Simulation summary

Al1 Li1 Se4 Zn2 (I-4, no. 82) by DFT (PBEsol) → elastic modulus C13 42.48 GPa, elastic modulus C33 73.22 GPa, elastic modulus C44 29.91 GPa, Poisson's ratio (Voigt–Reuss–Hill average) 0.310, isotropic aggregate VP 4.321 km s⁻¹, polycrystalline transverse sound velocity 2.268 km s⁻¹